SiO2(101) (α-cristobalite, single SiOH: 4.9 nm⁻²), surface O atom (bonded to Si, and to Hf of the adsorbate; 0.3 Å below the adsorbate-free surface's top heavy atom) beside the adsorbed product of the step O-Hf(NEt2)3* → O-HfH(NEt2)2* + EtN=CHMe (earlier: Hf(NEt2)4 binds at O-H and loses NEt2 as HNEt2), adsorbed at an areal density of 0.61/nm² / r2SCAN ΔSCF on r2SCAN+rVV10 geometries (remark: its lab check passed, but had no case like this; the product may have lower forms) / O 1s core-electron binding energy (CEBE) from the adsorbate-free substrate's vacuum level on a scale anchored to one measured line: 536.49 eV / E_B(O 1s) − E_B(substrate O 1s): -1.49 eV / O 1s CLS in the initial-state approximation, relative to the substrate peak: -0.81 eV / final-state component of the O 1s CLS (referenced to the substrate line): -0.68 eV